Compound	System	Method	Remark	Initial-state adsorption energy E_ads (negative values indicate binding) [eV]	Energy of reaction between the separated reactants and the separated products [eV]	Energy of reaction from the isolated reactants to the adsorbed products, without desorption [eV]	Reaction energy of the product desorption step [eV]
α-cristobalite SiO2(101) with 4.9 F per nm²	ligand transfer F* + SiHCl(CH3)2 → H* + SiFCl(CH3)2, which hands H to a top Si atom (originally bonded to 3 O and 1 F), 1.63 nm² cell	ωB97M-V//r2SCAN+rVV10 with a CCSD(T) cluster correction	not checked against measurements	-0.40	0.01	-0.42	0.43